Calculated properties

[r2SCAN+rVV10] C2/m Sb2AsS2(20-1) on Pnma GeSe(100): interfacial work of separation = 0.46 J/m2, minimum distance across the interface d_min = 3.55 Å, interface dipole potential step ΔV = -0.02 eV
[HSE06] substitutional Ge at the SiO2/Si(001) interface, Si site, graded interface model, incorporated dose: 1.69x10^14 at/cm2 (remark: an idealized interface; this method failed its lab check): ΔE_seg (bulk Si → interface) = -0.07 eV, ΔV_dopant (electron energy, SiO2 − Si) = -0.06 eV
[r2SCAN+rVV10 with HSE06 band edges] cubic PbS(100)/tetragonal AlGaAs2(100) [zincblende (110)] heterointerface: valence band offset of the film with respect to the substrate = -0.35 eV
[r2SCAN+rVV10] single-layer ZrS2 supported on NiTe2: work per unit area to rigidly separate the interface = 0.295 J/m2, vertical separation dz at the interface = 3.305 Å, work function Φ of the contact = 4.648 eV, vacuum level change (sheet-covered minus bare surface) = 0.684 eV
[r2SCAN+rVV10] P-4m2 AlInP2(112) [zincblende (110)] on Pm-3m KHgF3(110): interfacial work of separation = 1.79 J/m2, minimum distance across the interface d_min = 1.64 Å, interface dipole potential step ΔV = -0.27 eV
[r2SCAN+rVV10 with HSE06 band edges] tetragonal GeO2(101) contacted by C15 HfMo2(111) (remark: this method failed a lab check: a barrier's change between two metals on one substrate): n-type SBH = 0.23 eV, p-type SBH = 3.52 eV
[r2SCAN] crystalline Ir3Sc/a-HfO2 interface, with 2 O/nm² at the interface (remark: a learned potential made the glass): electrode work function (WF) after interface cleavage = 4.234 eV, unrelaxed Wad = 3.641 J/m2
[HSE06] Te in place of Si at the interface of NiSi(100) on Si(111), 1.3×10¹⁴ per cm² (remark: an idealized interface; the same calculation in r2SCAN failed its lab check): ΔSBH for electrons (doped − undoped) = -0.05 eV
[r2SCAN+rVV10] Fm-3m TiC(100) on Pm-3m TmTl(110): interfacial work of separation = 2.24 J/m2, minimum distance across the interface d_min = 2.34 Å, work function of the film minus that of the substrate = 0.71 eV
[r2SCAN+rVV10 with HSE06 band edges] tetragonal AgGaS2(103)/tetragonal CuInSe2(103) heterointerface (remark: not checked against measurements): valence band offset of the film with respect to the substrate = -0.74 eV, conduction band offset of the film with respect to the substrate = 0.79 eV
[r2SCAN+rVV10 with HSE06 band edges] SiO2(001) [P4_12_12] contacted by δ-Ni2Si(001) (remark: this method failed a lab check: a barrier's change between two metals on one substrate): n-type SBH = 3.47 eV, p-type SBH = 4.09 eV
[r2SCAN] W2B/Ga2AsSb(001) contact: interfacial energy per unit area (γ_int) = 2.08 J/m2
[r2SCAN] TaRu on InP(001): interfacial energy per unit area (γ_int) = 0.28 J/m2
[r2SCAN+rVV10] Fm-3m Ir(111) on R-3m Bi4Se3(0001): interfacial work of separation = 1.72 J/m2, minimum distance across the interface d_min = 2.70 Å, work function of the film minus that of the substrate = 1.13 eV
[r2SCAN] oxygen in an interstitial site at the sevenfold interface of a CoSi2(001) film on Si(001), incorporated dose: 1.69x10^14 at/cm2 (remark: another sort of site lies lower; the contact is strongly strained; a lone dopant may differ; an idealized interface; this method failed its lab check): ΔE_seg (bulk Si → interface) = -0.37 eV, interfacial segregation energy relative to bulk CoSi2 = -1.66 eV, partitioning energy (bulk CoSi2 minus bulk Si) = 1.28 eV
[r2SCAN+rVV10] Pm-3m NiAl(110) on Fdd2 Ba3P4(010): minimum distance across the interface d_min = 2.24 Å, interface dipole potential step ΔV = 1.99 eV